Computed values

the gas-phase reaction CH2CCHC(CH2)OH → CH2CCCCH2 + H2O by r²SCAN+rVV10//PBE0-D3(BJ) (remark: the same calculation in ωB97M-V missed its lab check on main-group barriers) → activation enthalpy at 298 K (one step) 304.1 kJ/mol